| compound | symmetry | case | theory | remark | result |
|---|---|---|---|---|---|
| WAs2 | No. 12 | - | TM | - | computed band gap Eg 0.00 eV |
| CsAuBr2I | I4/mmm | - | GAM | - | electron effective mass 0.44 m_e |
| Cs2NaNF6 | No. 225 | - | CAM-B3LYP | - | computed band gap Eg 7.15 eV |
| Hg2Tl4SeS | No. 10 | - | r²SCAN | - | lowest Γ-point phonon frequency excluding acoustic modes (imaginary reported as negative) -27.55 cm⁻¹ |
| CdGaSiN3 | No. 9 | - | r²SCAN | - | median optical transition energy E_med 8.191 eV |
| Ta2Pt2SiGe | No. 6 | - | MACE-MPA-0 (machine-learned potential) | - | compression modulus 160 GPa |
| BaCuTeO6 | No. 149 | - | r²SCAN | - | a-axis lattice constant 5.140 Å; c-axis lattice parameter 5.784 Å; theoretical density 5.327 g/cc; mean nearest-neighbour distance 2.010 Å |
| EuLaPd2As2 | No. 164 | - | LDA | - | net magnetic moment μ 1.11 μB per atom |
| NbNiSi3 | No. 65 | [001] axis strained uniaxially by -1.6% | HSE06 | - | volume 14.0 Å3/atom |
| Au2C2N2TeSe | No. 156 | - | PBEsol | - | volume 25.4 Å3/atom |
| VMn2Ge | No. 123 | (100) biaxial strain, ε∥ = +2.4%, ε⊥ = 0 | OFR2 | doubtful | computed band gap Eg 0.00 eV |
| HCl | Pm-3m | at 1.5 GPa | PET-OMAD-S (machine-learned potential) | doubtful: it includes the strain energy of another functional's geometry | ΔH relative to Pnma 1604 meV per atom |